HSE06 hybrid DFT run on Sc4PtCu2Ga (R-3m) finished: density of states within about 0.2 eV of the Fermi energy = 0.513 states/eV per atom
r2SCAN meta-GGA run on MnFe3PtNi3 (Imm2), -1% biaxial strain in the (001) plane finished: density of states within about 0.2 eV of the Fermi energy = 0.619 states/eV per atom, near-E_F spin polarization = -57.16 %, maximum atom-resolved spin moment = 3.664 μB, E_strained − E_unstrained = 1.691 meV/atom, average in-plane stress (tensile positive) = -2.141 GPa
OFR2 run on La3Au2 (P4/mbm) finished: density of states within about 0.2 eV of the Fermi energy = 1.108 states/eV per atom, relative energy E_rel (reference: I4/mmm structure) = -36.65 meV/atom
r2SCAN meta-GGA run on V2CSb (P6_3/mmc, no. 194), same cell size and shape as Ti2CSb finished: density of states within about 0.2 eV of the Fermi energy = 0.860 states/eV per atom, stiffness matrix element C11 = 166.4 GPa, stiffness matrix element C12 = 98.31 GPa, stiffness matrix element C13 = 11.76 GPa, stiffness matrix element C33 = 107.9 GPa, stiffness matrix element C44 = -20.05 GPa
HSE06 hybrid DFT run on CdSiSe (P3m1, no. 156), under an applied pressure of 1 GPa finished: density of states within about 0.2 eV of the Fermi energy = 0.286 states/eV per atom, average Fermi velocity = 8.982 10⁵ m/s
DFT-LDA run on Cu5Sn (R32, no. 155) finished: density of states within about 0.2 eV of the Fermi energy = 0.283 states/eV per atom
GAM run on TiCu2Ga (Fm-3m, no. 225) finished: density of states within about 0.2 eV of the Fermi energy = 0.446 states/eV per atom, average Fermi velocity = 4.714 10⁵ m/s, Voigt–Reuss–Hill shear modulus = 64.23 GPa, E_VRH = 163.9 GPa, stiffness matrix element C11 = 154.1 GPa, stiffness matrix element C12 = 105.9 GPa
GGA-PBEsol run on Ni2CuSn (P4/mmm, no. 123) finished: density of states within about 0.2 eV of the Fermi energy = 0.554 states/eV per atom, average Fermi velocity = 4.604 10⁵ m/s, Voigt–Reuss–Hill shear modulus = 66.45 GPa, E_VRH = 176.5 GPa, stiffness matrix element C11 = 238.0 GPa, stiffness matrix element C12 = 125.2 GPa
r2SCAN meta-GGA run on CoAu7 (I4/mmm) (remark: not the ground state) finished: density of states within about 0.2 eV of the Fermi energy = 0.880 states/eV per atom, near-E_F spin polarization = -69.20 %, maximum atom-resolved spin moment = 2.020 μB
GGA-PBEsol run on MnAl (Pm-3m), +1.5% uniaxial strain along [111], other dimensions held finished: density of states within about 0.2 eV of the Fermi energy = 1.058 states/eV per atom, average Fermi velocity = 2.595 10⁵ m/s, near-E_F spin polarization = -82.42 %, maximum atom-resolved spin moment = 1.860 μB, E_strained − E_unstrained = 2.526 meV/atom, uniaxial tensile stress (negative in compression) = 4.490 GPa [measured: unstrained MnAl (τ, P4/mmm): ordered moment = 1.94 μB (for Mn)]
HSE06 hybrid DFT run on InSc2CSn (P4/mmm) finished: density of states within about 0.2 eV of the Fermi energy = 0.279 states/eV per atom
optB88-vdW run on L12 Pt3Al, +2% (111) biaxial strain, out-of-plane dimension fixed finished: density of states within about 0.2 eV of the Fermi energy = 0.758 states/eV per atom, average Fermi velocity = 3.674 10⁵ m/s, E_strained − E_unstrained = 17.66 meV/atom, average in-plane stress (tensile positive) = 8.856 GPa
WC run on MnPt5Ga4 (P4/mmm, no. 123) finished: density of states within about 0.2 eV of the Fermi energy = 0.356 states/eV per atom, near-E_F spin polarization = -2.86 %, maximum atom-resolved spin moment = 3.632 μB
vdW-DF3-opt2 run on RuCuZn2 (R-3m, no. 166) finished: density of states within about 0.2 eV of the Fermi energy = 0.547 states/eV per atom, average Fermi velocity = 4.684 10⁵ m/s
HSE06 hybrid DFT run on fluorite-type LaH2 (Fm-3m) finished: density of states within about 0.2 eV of the Fermi energy = 0.247 states/eV per atom, average Fermi velocity = 6.515 10⁵ m/s, Voigt–Reuss–Hill shear modulus = 37.72 GPa, E_VRH = 95.02 GPa, stiffness matrix element C11 = 95.53 GPa, stiffness matrix element C12 = 51.04 GPa
GGA-PBEsol run on ordered In0.75Ga0.25As (I4/mmm, no. 139), under an applied pressure of 1 GPa finished: density of states within about 0.2 eV of the Fermi energy = 0.535 states/eV per atom